Computed values

HSE06 on r²SCAN geometries run on Ti2AlN (P63/mmc), vacancy-mediated migration of Si, replacing aluminum, with an aluminum-site vacancy as its partner (remark: not checked against measurements; a hybrid on so coarse a k-mesh is unreliable in a metal; activation energies built on it missed their lab check) finished: migration barrier within the (001) plane = 0.80 eV
PBE0-D3(BJ) run on gas-phase reaction Si(OiPr)4 → Si(OH)(OiPr)3 + propene (remark: not checked against measurements) finished: reaction enthalpy at 298 K = 73.0 kJ mol⁻¹, ΔS(298 K, 1 bar) for the reaction = 200 J/(mol K)
optB88-vdW//rev-vdW-DF2 run on HCHO on the Si-terminated (111) surface of NiSi2 (remark: the same calculation in rev-vdW-DF2 missed its lab check on binding energies) finished: Gibbs free energy change on adsorption (harmonic) at 200 °C and 10 Pa = -0.22 eV, Gibbs free energy change on adsorption (harmonic) at 300 °C and 10 Pa = 0.04 eV, Gibbs free energy change on adsorption (harmonic) at 400 °C and 10 Pa = 0.29 eV
GGA-PBEsol run on Si(110) covered with hydrogen except at the reacting site, band of the bend of SiH bonded to three Si (2 modes per cell) at the reacting site after the step SiH3* → SiH* + H2(g) (at two bonded surface atoms (Ge-SiH3 and Ge-H)), 1.3 nm² supercell (remark: not checked against measurements; the product may have lower forms; rough, from few k-points) finished: per-cell infrared absorption intensity summed over x and y in the surface plane = 350 km/mol
RPBE//rev-vdW-DF2 run on Cu(CH3C(O)CHC(CH2)O)* → Cu* + CH3C(O)CHC(CH2)O* on θ-CuAl2(001) (Al termination) (remark: this method puts whole depositions too far uphill; the surface itself rearranges) finished: reaction energy for separately adsorbed reactants and products = -0.48 eV
ωB97X-D3(BJ) run on reaction intermediate of Zn(C2H5)2 + Al(CH3)3 → Zn(C2H5)(CH3) + Al(C2H5)(CH3)2 (ligand exchange, gas phase), singlet, both breaking and forming bonds present, off the reaction path finished: Zn-C bond length (bond that breaks during the reaction) = 2.19 Å, Zn–C Mayer BO (bond cleaved in the reaction) = 0.47, Al-C bond length (bond that breaks during the reaction) = 2.17 Å, Al–C Mayer BO (bond cleaved in the reaction) = 0.51, Zn–C distance (bond formed in the reaction) = 2.12 Å, MBO(Zn–C) for the bond formed during the reaction = 0.61
LAK on r²SCAN geometries run on amorphous InGaZnO4 of low density (4.75 g/cm³), O atom (bonded to 2 Ga and 1 Zn; 2.99 Å from the defect) at an O vacancy (charge 0; the missing O was bonded to 3 In and 1 Ga; nearest metals In at 1.6 Å, In at 2.2 Å, In at 2.5 Å, Ga at 2.6 Å and Zn at 3.4 Å) (remark: such values missed their lab check; a learned potential made the glass; the sign means little, as η is near 1) finished: NQCC C_Q for ¹⁷O = 4.62 MHz
ωB97X-D3(BJ) run on gaseous InF3⁺, doublet, cation of: indium trifluoride finished: vibrational wavenumber in the harmonic approximation (mode 1 out of 6, lowest first) = 52 1/cm, vibrational wavenumber in the harmonic approximation (mode 2 out of 6, lowest first) = 120 1/cm, vibrational wavenumber in the harmonic approximation (mode 3 out of 6, lowest first) = 313 1/cm, vibrational wavenumber in the harmonic approximation (mode 4 out of 6, lowest first) = 342 1/cm, vibrational wavenumber in the harmonic approximation (mode 5 out of 6, lowest first) = 577 1/cm, vibrational wavenumber in the harmonic approximation (mode 6 out of 6, lowest first) = 733 1/cm
ωB97M-V with measured sublimation enthalpies run on reaction Ru(dmbd)(CO)3(g) + 3 H2(g) → Ru(s) + 2 C2H4(g) + 3 CO(g) + 2 CH4(g), dmbd: 2,3-dimethylbutadiene (remark: this method missed its lab check) finished: reaction enthalpy ΔH at T = 298 K = 0.33 eV
HSE06+rVV10 on r²SCAN+rVV10 geometries run on single Cd atom on suspended graphene with a hexavacancy (one C6 ring missing) whose 6 rim atoms are each saturated with one H (remark: the same calculation in r2SCAN+rVV10 missed its lab check) finished: binding energy at the most stable site, relative to the free atom (positive = bound) = 0.22 eV, saddle-point energy for passing through, measured from the free-atom limit = 2.59 eV, energy at the most stable site relative to an adatom on the pristine sheet = -0.04 eV, energy at the top of the pass-through path measured from the adatom state on the pristine monolayer = 2.76 eV
r²SCAN+rVV10 run on fluorinated silicate glass (SiOF) containing 7 at.% F (Si36F8O68 cell), reaction Si-F + H2O → Si-OH + HF of one molecule with one Si-F bond, at one 1.58 Å bond picked as typical, with the attacked Si bonded to F at 1.58, O at 1.60, O at 1.60 and O at 1.63 Å, and the leaving F to 1 Si, before the molecule comes (remark: the glass is a bond-switching model) finished: net charge on the attacked Si by Bader partitioning = 3.27 e, QTAIM charge of the leaving F atom = -0.84 e
HSE run on wurtzite AlN with 25% Sr and 25% Ti on the cation sublattice, 0 GPa, Al24Sr12Ti12N48 quasirandom supercell, single configuration (remark: not checked against measurements) finished: lattice parameter a = 3.374 Å, unit-cell parameter c = 5.235 Å